Simulation summary

r2SCAN+SOC gives Rb$_{4}$Au$_{4}$Se$_{2}$TeS (No. 44) an enthalpy of formation of -0.83 eV/atom.

N12 gives Cu₂ZnTiS₄ (copper zinc titanium sulfide) (No. 121) a hole effective mass (harmonic mean over directions) of 2.132 m0, a G$_{VRH}$ of 23.94 GPa, an aggregate Young's modulus Y (VRH) of 65.56 GPa, an elastic modulus C$_{11}$ of 107.1 GPa and an elastic modulus C$_{12}$ of 76.62 GPa.